Q: What does hybrid DFT (HSE06) give for O vacancy in the vicinity of the a-In3GaZn2O8/a-HfO2 interface (0.5 Å deep in the a-In3GaZn2O8 layer measured from interface 1, bonded to 1 Ga, 1 Hf and 1 Zn) (remark: one site in one model; one charge is only metastable; the glass itself may hold the carrier; a lower structure may be missing; this method missed its lab check; includes rebonding)?
A: The E − EV of amorphous In3GaZn2O8 for the vertical +1 → +2 transition is -0.08 eV, the E_relax after vertical transition (+1 → +2) is 2.48 eV and the total mass-weighted displacement, +2/+1 is 15.0 amu^½ Å.

Q: What does hybrid DFT (HSE06) give for an O vacancy near the interface of amorphous Al2O3 on amorphous In3GaZn2O8 (0.4 Å into the amorphous Al2O3 from interface 1, at a site bonded to 3 Al) (remark: one site in one model; one charge is only metastable; not converged with the cell's size; a lower structure may be missing; this method missed its lab check; includes rebonding)?
A: The E − EV of amorphous In3GaZn2O8 for the vertical +1 → +2 transition is 1.57 eV, the E_relax after vertical transition (+1 → +2) is 3.47 eV and the total mass-weighted displacement, +2/+1 is 17.8 amu^½ Å.